First-principles data

Q: What does r2SCAN meta-GGA give for the (100) facet of RhNiP (space group P4/nmm) (5.2 Å thin film)?
A: The workfunction is 4.98 eV.

Task: estimate the r2SCAN+rVV10 result for Sr2Sc2Ag2Te3Se3 (space group Amm2) (remark: doubtful: it includes the strain energy of another functional's geometry).
Answer: formation enthalpy -1.43 eV/atom

Q: What does HISS give for S substituting for Sb in BaZn2Sb2 (space group I4/mmm) (1 in 10)?
A: The density of electronic states g(E) within roughly 0.4 eV on either side of the Fermi level is 0.141 states/eV per atom.

Q: What does PET-OMAD-S (machine-learned potential) give for a K_{Cs}× center in Cs2KCdF6 (space group C2/m) (30-site supercell, all Δμ = 0 relative to the elemental phases)?
A: The E_f is 0.25 eV.

Task: estimate the r2SCAN+rVV10 result for the (110) facet of cubic barium difluoride (10.9 Å thin film).
Answer: computed Eg 6.30 eV
In experiments on bulk BaF2 (Fm-3m), the band gap is 10.5 eV.

Task: estimate the HSE06 hybrid DFT result for Ge (space group P-3m1).
Answer: computed maximum bandgap in the neighbourhood of the Fermi energy 0.374 eV and computed E_LUMO − E_HOMO 0.374 eV

Q: What does HSE06 hybrid DFT give for the (10-10) facet of VMoF6 (space group R-3) (7.4 Å thin film)?
A: The magnetic moment is 0.62 Bohr magnetons per atom.

Task: estimate the DFT (PBEsol) result for Ca2AgIn (space group Fm-3m).
Answer: lattice parameter along the a axis 7.446 Å, crystallographic density Dx 4.873 g cm⁻³, average distance from each atom to its closest neighbor 3.224 Å and shortest nearest-neighbor distance 3.224 Å

Q: What does SevenNet-l3i5 (machine-learned potential) give for Hf2Pt12AlGa (space group I4/mmm)?
A: The polycrystalline transverse sound velocity is 1.930 km s⁻¹ and the Debye temperature derived from elastic moduli is 257.3 K.

Q: What does HSE06 hybrid DFT give for a Pd_{Al}× center in SrPd2Al (space group P63/mmc) (simulation box of 32 atoms)?
A: The density of electronic states g(E) within roughly 0.4 eV on either side of the Fermi level is 0.326 states/eV per atom.

Q: What does r2SCAN meta-GGA give for a Li_{Al} center (site 2 of 2) in Al4Zr2C5 (space group C2/m) (1 in every 12 substituted)?
A: The lattice parameter along the a axis is 5.808 Å, the b-axis length is 3.353 Å, the c-axis lattice parameter is 13.82 Å, the mean dopant-site bond length (CN = 4) is 2.205 Å and the per-atom volume change ΔV/V0 is 0.724 %.

Task: estimate the WC result for the (110) facet of Hf3Pd5 (space group P4/mmm) (7.2 Å thin film) (remark: doubtful: it includes the strain energy of another functional's geometry).
Answer: surface energy 1.82 J m-2

Q: What does r2SCAN+rVV10 give for the (10-11) surface of SrMg2P2O8 (space group P-3) (3.9 Å film)?
A: The valence band maximum below the vacuum level is 6.83 eV.

Q: What does PBEsol+DMFT give for ZrMo2Ga4 (space group I4/mmm)?
A: The computed Eg is 0.00 eV.

Task: estimate the r2SCAN meta-GGA result for an Ag_{Ga} center in digallium pentatelluride (space group I4/m) (1 in every 8 substituted).
Answer: substitutional energy 2.06 eV

Task: estimate the r2SCAN+rVV10 result for Sr2Pb4I11Br (space group Pm).
Answer: directional harmonic mean hole mass ⟨1/mh*⟩⁻¹ 1.617 m₀, isotropic shear modulus μ (Hill approximation) 6.64 GPa, E_VRH 17.10 GPa, highest Γ-point phonon frequency of the simulation cell 159.7 1/cm, mixing enthalpy with respect to R-3m SrPb2Br6 and R-3m SrPb2I6 -8.043 meV atom⁻¹ and VRH Poisson's ratio 0.288